DFT results

compound & symmetry & method & energy of formation [eV/atom] \\
\hline
orthorhombic barium nickel fluoride (BaNiF₄) & Cmc2₁, #36 & r2SCANh & -3.40 \\